Computed values

* Cu2 O10 P2 U1 (C2/m, monoclinic): r2SCAN+U zz component of the Cu electric-field-gradient tensor in its principal axis system -17.6 ×10²¹ V/m², asymmetry parameter of the electric field gradient at Cu 0.12, magnitude of the Cu quadrupole coupling constant 93.7 MHz, highest NQR transition frequency for Cu 46.9 MHz, zz component of the P electric-field-gradient tensor in its principal axis system -1.85 ×10²¹ V/m², asymmetry parameter of the electric field gradient at P 0.57
* Al1 Ni2 Ti2 (P42/mnm, tetragonal): DFT-r2SCAN zz component of the Ni electric-field-gradient tensor in its principal axis system 3.84 ×10²¹ V/m², asymmetry parameter of the electric field gradient at Ni 0.36, magnitude of the Ni quadrupole coupling constant 15.0 MHz, highest NQR transition frequency for Ni 7.68 MHz, zz component of the Al electric-field-gradient tensor in its principal axis system 2.06 ×10²¹ V/m², asymmetry parameter of the electric field gradient at Al 0.00
* La2 Ni3 Ru1 (R-3m, rhombohedral): DFT-r2SCAN zz component of the La electric-field-gradient tensor in its principal axis system -1.54 ×10²¹ V/m², asymmetry parameter of the electric field gradient at La 0.00, magnitude of the La quadrupole coupling constant 7.66 MHz, highest NQR transition frequency for La 1.64 MHz, zz component of the Ni electric-field-gradient tensor in its principal axis system -3.37 ×10²¹ V/m², asymmetry parameter of the electric field gradient at Ni 0.31
* As2 Pd1 Rh1 Sr1 (I-4m2, tetragonal): DFT-r2SCAN zz component of the As electric-field-gradient tensor in its principal axis system 12.7 ×10²¹ V/m², asymmetry parameter of the electric field gradient at As 0.16, magnitude of the As quadrupole coupling constant 95.4 MHz, highest NQR transition frequency for As 47.9 MHz
* Hf7Co3 (P63mc): DFT-r2SCAN zz component of the Co electric-field-gradient tensor in its principal axis system 9.09 ×10²¹ V/m², asymmetry parameter of the electric field gradient at Co 0.22, magnitude of the Co quadrupole coupling constant 92.3 MHz, highest NQR transition frequency for Co 19.7 MHz
* Ag1 O4 Te1 (P-1, triclinic): DFT-r2SCAN zz component of the Ag electric-field-gradient tensor in its principal axis system -5.98 ×10²¹ V/m², asymmetry parameter of the electric field gradient at Ag 0.35
* Sc2InGa2 (P4/mbm): DFT-r2SCAN zz component of the Sc electric-field-gradient tensor in its principal axis system -2.65 ×10²¹ V/m², asymmetry parameter of the electric field gradient at Sc 0.82, magnitude of the Sc quadrupole coupling constant 14.1 MHz, highest NQR transition frequency for Sc 2.81 MHz, zz component of the In electric-field-gradient tensor in its principal axis system -1.54 ×10²¹ V/m², asymmetry parameter of the electric field gradient at In 0.00
* Ga1 Ir2 Mn1 (P4/mmm, tetragonal): DFT-r2SCAN zz component of the Mn electric-field-gradient tensor in its principal axis system 1.29 ×10²¹ V/m², asymmetry parameter of the electric field gradient at Mn 0.10, magnitude of the Mn quadrupole coupling constant 10.3 MHz, highest NQR transition frequency for Mn 3.09 MHz, zz component of the Ga electric-field-gradient tensor in its principal axis system -2.02 ×10²¹ V/m², asymmetry parameter of the electric field gradient at Ga 0.09
* Cu1 In3 Mg4 (P4/mmm, tetragonal): DFT-r2SCAN zz component of the Cu electric-field-gradient tensor in its principal axis system 1.90 ×10²¹ V/m², asymmetry parameter of the electric field gradient at Cu 0.00, magnitude of the Cu quadrupole coupling constant 10.1 MHz, highest NQR transition frequency for Cu 5.05 MHz
* Ba6 O1 Sb3 (Cmc21, orthorhombic): r2SCAN+rVV10 zz component of the O electric-field-gradient tensor in its principal axis system -0.68 ×10²¹ V/m², asymmetry parameter of the electric field gradient at O 0.09, magnitude of the O quadrupole coupling constant 0.422 MHz, highest NQR transition frequency for O 0.126 MHz
* At1 Lu1 Se1 (Pmmn, orthorhombic): r2SCAN+rVV10 zz component of the At electric-field-gradient tensor in its principal axis system -34.0 ×10²¹ V/m², asymmetry parameter of the electric field gradient at At 0.12
* In1 Se8 V6 (P-1, triclinic): DFT-r2SCAN zz component of the In electric-field-gradient tensor in its principal axis system 1.80 ×10²¹ V/m², asymmetry parameter of the electric field gradient at In 0.50, magnitude of the In quadrupole coupling constant 33.6 MHz, highest NQR transition frequency for In 5.49 MHz
* As1 Ca1 Pd3 (Imma, orthorhombic): DFT-r2SCAN zz component of the Ca electric-field-gradient tensor in its principal axis system 1.39 ×10²¹ V/m², asymmetry parameter of the electric field gradient at Ca 0.95, magnitude of the Ca quadrupole coupling constant 1.37 MHz, highest NQR transition frequency for Ca 0.265 MHz, zz component of the As electric-field-gradient tensor in its principal axis system 4.51 ×10²¹ V/m², asymmetry parameter of the electric field gradient at As 0.18
* Au3 Ba2 Sr1 (P-3m1, trigonal): DFT-r2SCAN zz component of the Sr electric-field-gradient tensor in its principal axis system -0.22 ×10²¹ V/m², asymmetry parameter of the electric field gradient at Sr 0.00, magnitude of the Sr quadrupole coupling constant 1.61 MHz, highest NQR transition frequency for Sr 0.268 MHz
* MgPd5Zn6 (Immm): DFT-r2SCAN zz component of the Mg electric-field-gradient tensor in its principal axis system 1.63 ×10²¹ V/m², asymmetry parameter of the electric field gradient at Mg 0.66, magnitude of the Mg quadrupole coupling constant 7.82 MHz, highest NQR transition frequency for Mg 2.19 MHz
* Ga3 Rh2 (I4/mmm, tetragonal): DFT-r2SCAN zz component of the Rh electric-field-gradient tensor in its principal axis system -4.97 ×10²¹ V/m², asymmetry parameter of the electric field gradient at Rh 0.00
* Al1 Au1 Eu1 (Pnma, orthorhombic): DFT-r2SCAN zz component of the Eu electric-field-gradient tensor in its principal axis system 9.68 ×10²¹ V/m², asymmetry parameter of the electric field gradient at Eu 0.36, magnitude of the Eu quadrupole coupling constant 211 MHz, highest NQR transition frequency for Eu 61.9 MHz, zz component of the Al electric-field-gradient tensor in its principal axis system -0.91 ×10²¹ V/m², asymmetry parameter of the electric field gradient at Al 0.75
* Mo5 Rh6 V1 (Immm, orthorhombic): DFT-r2SCAN zz component of the V electric-field-gradient tensor in its principal axis system 1.60 ×10²¹ V/m², asymmetry parameter of the electric field gradient at V 0.09, magnitude of the V quadrupole coupling constant 2.01 MHz, highest NQR transition frequency for V 0.430 MHz
* Ba2 Pd3 Sn5 (Ibam, orthorhombic): DFT-r2SCAN zz component of the Ba electric-field-gradient tensor in its principal axis system 2.91 ×10²¹ V/m², asymmetry parameter of the electric field gradient at Ba 0.41, magnitude of the Ba quadrupole coupling constant 16.6 MHz, highest NQR transition frequency for Ba 8.54 MHz
* Br6 In2 Na1 Tl3 (C2/m, monoclinic): r2SCAN+rVV10 zz component of the Na electric-field-gradient tensor in its principal axis system 0.38 ×10²¹ V/m², asymmetry parameter of the electric field gradient at Na 0.13, magnitude of the Na quadrupole coupling constant 0.955 MHz, highest NQR transition frequency for Na 0.479 MHz, zz component of the In electric-field-gradient tensor in its principal axis system -1.12 ×10²¹ V/m², asymmetry parameter of the electric field gradient at In 0.88
* Ba4SnBi4 (P42/nmc): r2SCAN+rVV10 zz component of the Bi electric-field-gradient tensor in its principal axis system 87.8 ×10²¹ V/m², asymmetry parameter of the electric field gradient at Bi 0.23, magnitude of the Bi quadrupole coupling constant 896 MHz, highest NQR transition frequency for Bi 149 MHz
* Fe1 Ir1 Ni4 (Cmmm, orthorhombic): DFT-r2SCAN zz component of the Fe electric-field-gradient tensor in its principal axis system 3.17 ×10²¹ V/m², asymmetry parameter of the electric field gradient at Fe 0.05
* Se3 Sn2 (P-3m1, trigonal): r2SCAN+rVV10 zz component of the Sn electric-field-gradient tensor in its principal axis system -0.75 ×10²¹ V/m², asymmetry parameter of the electric field gradient at Sn 0.00
* Cu2 Pd2 Sb1 (R-3m, rhombohedral): DFT-r2SCAN zz component of the Pd electric-field-gradient tensor in its principal axis system -4.70 ×10²¹ V/m², asymmetry parameter of the electric field gradient at Pd 0.00, magnitude of the Pd quadrupole coupling constant 74.9 MHz, highest NQR transition frequency for Pd 22.5 MHz, zz component of the Cu electric-field-gradient tensor in its principal axis system 3.11 ×10²¹ V/m², asymmetry parameter of the electric field gradient at Cu 0.00